Computed values

At the DFT (LDA) level, layered hexagonal phase of GaN with a lutetium cation fraction of 33.3%, constrained to stay flat (epitaxial constraint: wurtzite-phase (0001), biaxial strain -1%, single quasirandom configuration, Ga32Lu16N48) (remark: not checked against measurements) shows a relative energy with respect to the wurtzite film of 394.3 meV per formula unit.
At the r2SCAN+rVV10 level, layered hexagonal (held flat) AlN with Ca on 16.7% of the cation sites and Ti on 16.7% of the cation sites (clamped to the wurtzite phase's (0001) plane at -2% biaxial strain, one quasi-random Al32Ca8Ti8N48 cell) (remark: not checked against measurements) shows a relative energy with respect to the wurtzite film of 479.7 meV per formula unit.
At the r2SCAN+rVV10 level, AlN, layered hexagonal, buckling suppressed by constraint, cation-site dopants Zn (16.7%) and Si (16.7%) (epitaxial constraint: wurtzite-phase (0001), biaxial strain -1%, single quasirandom configuration, Al32Zn8Si8N48) (remark: not checked against measurements) shows a relative energy with respect to the wurtzite film of 572.9 meV per formula unit.
According to r2SCAN+rVV10, AlN:Si with compensating cation vacancies, layered hexagonal with the layers fixed flat, cation-site fractions 6.25% Si and 2.08% vacant (epitaxial constraint: wurtzite-phase (0001), biaxial strain 0%, single quasirandom configuration, Al44Si3N48) (remark: not checked against measurements) has a relative energy with respect to the wurtzite film of 407.2 meV per formula unit.
According to HSE06 on r2SCAN+rVV10 geometries, Al0.75Sc0.25N:Zr with compensating cation vacancies, layered hexagonal with the layers fixed flat, cation-site fractions 6.25% Zr and 2.08% vacant (epitaxial constraint: wurtzite-phase (0001), biaxial strain 0%, single quasirandom configuration, Al32Sc12Zr3N48) (remark: not checked against measurements) has a relative energy with respect to the wurtzite film of 196.9 meV per formula unit.
At the DFT-PBEsol level, AlN, layered hexagonal, buckling suppressed by constraint, cation-site dopants Mg (16.7%) and Si (16.7%) (epitaxial constraint: wurtzite-phase (0001), biaxial strain -3%, single quasirandom configuration, Al32Mg8Si8N48) (remark: not checked against measurements) shows a relative energy with respect to the wurtzite film of 614.9 meV per formula unit.
According to HSE06 on r2SCAN+rVV10 geometries, layered hexagonal (held flat) AlN with Zn on 8.33% of the cation sites and Ti on 8.33% of the cation sites (clamped to the wurtzite phase's (0001) plane at +2% biaxial strain, one quasi-random Al40Zn4Ti4N48 cell) (remark: not checked against measurements) has a relative energy with respect to the wurtzite film of 221.9 meV per formula unit.
According to DFT-PBEsol, AlN:Hf with compensating cation vacancies, layered hexagonal with the layers fixed flat, cation-site fractions 6.25% Hf and 2.08% vacant (epitaxial constraint: wurtzite-phase (0001), biaxial strain -1%, single quasirandom configuration, Al44Hf3N48) (remark: not checked against measurements) has a relative energy with respect to the wurtzite film of 386.4 meV per formula unit.
At the HSE06 on r2SCAN+rVV10 geometries level, AlN, layered hexagonal, buckling suppressed by constraint, cation-site dopants Ca (16.7%) and Hf (16.7%) (epitaxial constraint: wurtzite-phase (0001), biaxial strain -2%, single quasirandom configuration, Al32Ca8Hf8N48) (remark: not checked against measurements) shows a relative energy with respect to the wurtzite film of 438.1 meV per formula unit.
At the DFT-PBEsol level, Al0.75Sc0.25N:Si with compensating cation vacancies, layered hexagonal with the layers fixed flat, cation-site fractions 6.25% Si and 2.08% vacant (epitaxial constraint: wurtzite-phase (0001), biaxial strain +1%, single quasirandom configuration, Al32Sc12Si3N48) (remark: not checked against measurements) shows a relative energy with respect to the wurtzite film of 186.0 meV per formula unit.
According to DFT (LDA), layered hexagonal phase of AlN with an yttrium cation fraction of 8.33%, constrained to stay flat (epitaxial constraint: wurtzite-phase (0001), biaxial strain +2%, single quasirandom configuration, Al44Y4N48) (remark: not checked against measurements) has a relative energy with respect to the wurtzite film of 234.8 meV per formula unit.
At the r2SCAN+rVV10 level, AlN, layered hexagonal, buckling suppressed by constraint, cation-site dopants Ca (16.7%) and Si (16.7%) (epitaxial constraint: wurtzite-phase (0001), biaxial strain -2%, single quasirandom configuration, Al32Ca8Si8N48) (remark: not checked against measurements) shows a relative energy with respect to the wurtzite film of 574.0 meV per formula unit.